formula & space group & system & functional & remark & energy of formation [eV] \\
\hline
AgHg$_{2}$I$_{5}$ & P1, #1 & neutral vacancy on the I sublattice (site 4 of 5), 32-atom cell, from the pure elements & r2SCAN & doubtful & 1.7 \\
AgZnGaSe$_{3}$ & Cm, #8 & neutral Ga on the Ag site, 36-atom cell, from the pure elements & PBEsol & - & 0.7 \\
Sc$_{2}$InN$_{3}$ & Pmmm, #47 & neutral vacancy on the N sublattice (site 1 of 4), 24-atom cell, from the pure elements & PBEsol & - & 2.6 \\
Ta$_{3}$CrAl$_{2}$C$_{2}$ & P3m1, #156 & neutral Ta on the Cr site, 32-atom cell, from the pure elements & HSE06 & doubtful: it includes the strain energy of another functional's geometry & -1.9 \\
CsSc$_{3}$Cu$_{2}$Te$_{6}$ & C2/m, #12 & neutral vacancy on the Te sublattice (next to 4 Sc), 36-atom cell, from the pure elements & PBEsol & doubtful & 3.2 \\
La$_{2}$Rh$_{4}$InSn$_{3}$ & P$\bar{4}$m2, #115 & neutral In interstitial, 30-atom cell, from the pure elements & r2SCAN & doubtful: it includes the strain energy of another functional's geometry & 2.0 \\
Zn3Ga2Ge3N8 & P-4 & neutral Ga vacancy (site 1 of 2), 32-atom cell, from the pure elements & TM & doubtful: it includes the strain energy of another functional's geometry & 7.1 \\
Sr$_{2}$InRh$_{3}$Sn$_{4}$ & P$\bar{4}$m2, #115 & neutral In on the Sn site (site 2 of 3), 30-atom cell, from the pure elements & HSE06 & doubtful: it includes the strain energy of another functional's geometry & 0.3 \\
MgY$_{3}$Sc$_{3}$Se$_{8}$ & R$\bar{3}$m, #166 & neutral C interstitial, 30-atom cell, from the pure elements & HSE06 & doubtful: it includes the strain energy of another functional's geometry & 2.8 \\
In$_{5}$GaP$_{3}$As$_{3}$ & Cm, #8 & neutral vacancy on the In sublattice (site 3 of 5), 36-atom cell, from the pure elements & r2SCAN & - & 4.4 \\
InWO$_{4}$F & C2/m, #12 & neutral vacancy on the W sublattice, 42-atom cell, from the pure elements & r2SCAN & doubtful: this method may have relaxed the cell to another structure than the given one & 18.1 \\
Ti$_{3}$Nb$_{2}$Al$_{2}$C$_{3}$ & R$\bar{3}$m, #166 & neutral Nb on the Al site, 40-atom cell, from the pure elements & HSE06 & doubtful: it includes the strain energy of another functional's geometry & 1.8 \\